Calculated properties

At the DD-r2SCAN level, a pair made of the P vacancy and N substituting for P in zinc-blende GaP (in its lowest form at each charge) (remark: not checked against measurements) shows a transition level above valence band (+1/-1) of 1.10 eV, a pressure coefficient of the transition level's height above the valence band (+1/-1) of -41 meV/GPa and a pressure coefficient of the transition level's depth below the conduction band (+1/-1) of 23 meV/GPa.